Simulation summary

Formula & Space group & System & measured & Functional & Result \\
\hline
Sn$_{4}$S$_{7}$Se & Cm, no. 8 & (100) in-plane biaxial strain of +3%, no out-of-plane cell relaxation & - & PBE+D3(BJ) & direction-averaged hole mass m$_{h}$ (harmonic mean) 0.451 m_0; strain energy 18.19 meV per atom; mean in-plane normal stress in the tension-positive convention 4.031 GPa \\
NbTaLi$_{2}$O$_{6}$ & C2, no. 5 & under biaxial strain of +1% in the (100) plane & - & SCAN & calculated smallest valence-to-conduction band gap at the same k-point 4.249 eV \\
GaP (gallium monophosphide) & - & +3% [110]/[001] shear strain & unstrained GaP (sphalerite, F-43m): smallest direct gap 2.9 eV & GW (G₀W₀@PBE) & calculated smallest valence-to-conduction band gap at the same k-point 2.515 eV \\
NiCo$_{2}$Mo$_{2}$Si$_{4}$ & P3m1, no. 156 & under biaxial strain of -1.5% in the (0001) plane & - & LAK & DOS within ~0.2 eV of E$_{F}$ 0.413 states/eV per atom \\
GeSiO$_{4}$ & Cmmm, no. 65 & at p = 4 GPa & - & GW (G₀W₀@PBE) & calculated band gap E$_{g}$ 5.32 eV \\
BaBi2Te4 & - & sheet & - & DFT-PBE & CBM effective mass 0.12 m_0 \\
Al$_{2}$GaInN$_{4}$ & P3m1, no. 156 & under biaxial strain of +1% in the (0001) plane & - & DFT-PBE & direction-averaged hole mass m$_{h}$ (harmonic mean) 0.654 m_0; strain energy 2.586 meV per atom; mean in-plane normal stress in the tension-positive convention 3.414 GPa \\
Mo2Se3Te & P3m1 & +1.6% biaxial strain in the (0001) plane & - & PBE+D3(BJ) & relative change in the (0001) interplanar spacing -0.663 % \\
Ti$_{2}$SnBaO$_{6}$ & P4mm, no. 99 & - & - & DFT-PBE & CBM effective mass 0.88 m_0 \\
Ti5SiC6 & P31m & - & - & MACE-MPA-0 (machine-learned potential) & lowest zone-center optical phonon frequency (negative if imaginary) 174.5 cm⁻¹ \\
Zn$_{4}$Cd$_{4}$Te$_{7}$Se & P3m1, no. 156 & - & - & PET-OMat-S (machine-learned potential) & second-order elastic constant C$_{44}$ 14.86 GPa \\
PdPtSi$_{2}$ & Pmn2$_{1}$, no. 31 & - & - & AM05 & E$_{f}$ -0.66 eV per atom \\